{"compound": "polar orthorhombic (Pca21) HfO₂ with Sr on 6.25% of the cation sites and compensating vacancies on 3.12% of the O sites", "system": "(001) epitaxial film, +2% biaxial strain, alloy modeled by one Hf₃₀Sr₂O₆₂ SQS", "method": "r²SCAN+rVV10", "Z*(Sr), mean [e]": 2.63, "Z*(Hf), mean [e]": 5.14, "Z*(O), mean [e]": -2.57}
{"compound": "ZrO₂ in the tetragonal P42/nmc structure with Sr replacing 3.12% of the cations, charge-balanced by vacancies on 1.56% of the O sites", "system": "polar-phase (001) in-plane lattice, ε∥ = -3%, this phase in its lowest-energy epitaxial orientation, single quasirandom Zr₃₁SrO₆₃ supercell", "method": "r²SCAN+rVV10", "Z*(Sr), mean [e]": 2.66, "Z*(Zr), mean [e]": 5.43, "Z*(O), mean [e]": -2.71}